Simulation summary

Q: What does r2SCAN on HSE06 geometries give for Pt on Si's site next to Sn on Si's site in diamond cubic Si (space group Fd-3m) (charge -1, spin 1/2, about C1 symmetry, nucleus: Si with 1 Pt at 2.31 Å and 3 Si at 2.32 to 2.38 Å, 2.31 Å from the atom with the most spin) (remark: sensitive to the k-mesh; rough, as it's sensitive to the k-mesh; the isotropic part lacks core polarization)?
A: The A_iso(²⁹Si) is -72.1 MHz and the anisotropic part b of the silicon-29 hyperfine interaction (where A∥ = a + 2b) is -14.4 MHz.

Task: estimate the r2SCAN+rVV10 result for the reaction Al* + 3 F* + 3 Ga(NMe2)3(g) → Al vacancy + Al(NMe2)3(g) + 3 GaF(NMe2)2(g) at a top Al atom (originally bonded to 5 F) on α-AlF3(11-20) (1.39 nm² cell) (remark: this method missed its lab check on which materials etch).
Answer: energy change of the overall reaction per etched atom 5.25 eV